We ran MS-B86bl on the (100) facet of triclinic AuSc$_3$O$_6$ in P$\bar{1}$, #2 (12.7 Å thick film) (remark: doubtful: it includes the strain energy of another functional's geometry) and found that its surface energy is 1.25 J/m^2.

When the (11$\bar{2}$0) facet of rhombohedral Ga$_2$Zn$_2$Ca$_2$Sr in R$\bar{3}$m, #166 (11.2 Å thick film) is calculated with LDA (remark: doubtful: it includes the strain energy of another functional's geometry), the surface energy is 1.14 J/m^2.

We ran LDA on the (010) facet of monoclinic W$_2$SrO$_6$ in C2/m, #12 (13.2 Å thick film) (remark: doubtful: it includes the strain energy of another functional's geometry) and found that its surface energy is 1.30 J/m^2.

When the (100) surface of Ba4SbTe2Br in I4/mmm (10.3 Å film) is calculated with GGA-PBEsol, the surface energy is 0.30 J/m^2.

When the (10$\bar{1}$0) facet of rhombohedral W$_6$Ta in R$\bar{3}$, #148 (10.3 Å thick film) is calculated with r2SCAN+rVV10 (remark: doubtful: it includes the strain energy of another functional's geometry), the surface energy is 4.01 J/m^2.

When the (100) facet of tetragonal Ga$_2$Zn$_2$Y in P4/nmm, #129 (8.1 Å thick film) is calculated with SevenNet-0 (machine-learned potential), the surface energy is 0.88 J/m^2.

When the (10$\bar{1}$0) facet of hexagonal Au$_2$U in P6/mmm, #191 (4.1 Å thick film) is calculated with PBEsol+SOC (remark: not the ground state), the surface energy is 1.73 J/m^2.

When the (010) facet of orthorhombic Pt$_2$Mg$_5$Ba in Immm, #71 (12.2 Å thick film) is calculated with r²SCAN, the surface energy is 0.76 J/m^2.

When the (101) surface of PdAg4Zn5 in P4/mmm (9.1 Å film) is calculated with r²SCAN, the surface energy is 1.22 J/m^2.

When the (010) facet of monoclinic InCu$_2$Se$_2$S in Cc, #9 (11.7 Å thick film) is calculated with HSE (remark: doubtful: it includes the strain energy of another functional's geometry), the surface energy is 0.44 J/m^2.

We ran HSEsol on the (010) facet of orthorhombic SnCa$_2$Se$_4$ in Pbam, #55 (17.5 Å thick film) (remark: doubtful: it includes the strain energy of another functional's geometry) and found that its surface energy is 0.64 J/m^2.

We ran GGA-PBEsol on the (100) facet of tetragonal InCaN in P4/nmm, #129 (10.9 Å thick film) and found that its surface energy is 0.94 J/m^2.

When the (010) facet of monoclinic ordered InP$_{0.8}$Sb$_{0.2}$ in Cm, #8 (4.2 Å thick film) is calculated with r²SCAN, the surface energy is 0.51 J/m^2.

When the (010) facet of monoclinic AuSrBa$_4$ in P2$_1$/m, #11 (12.5 Å thick film) is calculated with r²SCAN, the surface energy is 0.36 J/m^2.

When the (110) surface of Ag7Cu3 in P4/mmm (8.1 Å film) is calculated with PET-MAD-S 1.6 (machine-learned potential), the surface energy is 1.15 J/m^2.

We ran GGA-PBEsol on the (10$\bar{1}$0) facet of hexagonal In$_3$AuYb$_3$Ge$_2$ in P$\bar{6}$2m, #189 (6.3 Å thick film) and found that its surface energy is 1.05 J/m^2.

When the (010) facet of monoclinic BeMgSe$_2$ in Cm, #8 (5.8 Å thick film) is calculated with r²SCAN, the surface energy is 0.50 J/m^2.

We ran optB88-vdW on the (110) surface of Hf5TaFe4 in P4/mmm (8.8 Å film) (remark: doubtful: it includes the strain energy of another functional's geometry) and found that its surface energy is 2.38 J/m^2.

We ran GGA-PBEsol on the (110) facet of cubic CrNb in Pm$\bar{3}$m, #221 (10.8 Å thick film) and found that its surface energy is 2.82 J/m^2.

When the (11$\bar{2}$0) facet of hexagonal PtRu$_5$ in P$\bar{6}$m2, #187 (8.1 Å thick film) is calculated with r²SCAN, the surface energy is 3.30 J/m^2.

We ran r²SCAN on the (100) surface of LaNiRuGe2 in I-4m2 (10.2 Å film) and found that its surface energy is 1.47 J/m^2.

We ran GGA-PBEsol on the (10$\bar{1}$0) facet of hexagonal AlYMg in P6$_3$/mmc, #194 (13.1 Å thick film) and found that its surface energy is 1.53 J/m^2.

When the (11-20) surface of SrFeO6I in P312 (10.4 Å film) is calculated with PET-OMat-S (machine-learned potential) (remark: not the ground state), the surface energy is 1.12 J/m^2.

We ran r²SCAN on the (010) facet of orthorhombic AgAuCa$_4$N$_2$ in Amm2, #38 (7.0 Å thick film) and found that its surface energy is 1.17 J/m^2.

When the (110) facet of tetragonal Co$_5$Rh$_4$ in I4/mmm, #139 (10.8 Å thick film) is calculated with rMS-RPBEl (remark: doubtful: it includes the strain energy of another functional's geometry), the surface energy is 2.13 J/m^2.

We ran GGA-PBEsol on the (11-20) surface of BaAuO2 in R-3m (4.2 Å film) and found that its surface energy is 0.37 J/m^2.

We ran HSE12 on the (110) facet of tetragonal GaZn$_2$Au in P4/mmm, #123 (4.9 Å thick film) (remark: doubtful: it includes the strain energy of another functional's geometry) and found that its surface energy is 0.46 J/m^2.

When the (10$\bar{1}$0) facet of rhombohedral Al$_4$CoRh$_2$Ir in R$\bar{3}$m, #166 (6.0 Å thick film) is calculated with LDA (remark: doubtful: it includes the strain energy of another functional's geometry), the surface energy is 2.85 J/m^2.

When the (11-20) surface of BaReF6 in R-3m (11.2 Å film) is calculated with r2SCAN+rVV10, the surface energy is 0.39 J/m^2.

We ran rMS-RPBEl on the (100) facet of monoclinic FrAsSe$_3$ in P2$_1$, #4 (19.8 Å thick film) (remark: doubtful: it includes the strain energy of another functional's geometry) and found that its surface energy is 0.19 J/m^2.

We ran HISS on the (100) facet of monoclinic HgZrS$_2$ in C2/c, #15 (9.3 Å thick film) (remark: doubtful: it includes the strain energy of another functional's geometry) and found that its surface energy is 0.50 J/m^2.

When the (11$\bar{2}$0) facet of hexagonal Al$_2$Sc in P6/mmm, #191 (11.1 Å thick film) is calculated with LDA (remark: doubtful: it includes the strain energy of another functional's geometry), the surface energy is 1.54 J/m^2.